Calculated properties

[r²SCAN] Mo (Im-3m), B-F pair (interstitial B and F off-centre on a vacant Mo site), 108-site cell, pair separation 2.26 Å, no common host neighbours, B with 5 and F with 5 Mo neighbours: displacement of F from the ideal lattice site = 1.20 angstrom
[r²SCAN] Ru (P63/mmc), F-F pair (F off-centre on a vacant Ru site), 96 sites, pair separation 3.73 Å, site-to-site distance 3.79 Å, zero shared host neighbours, each F 3-fold coordinated by Ru: distance of fluorine from its nominal lattice position (greatest of 2 distinct values) = 0.74 angstrom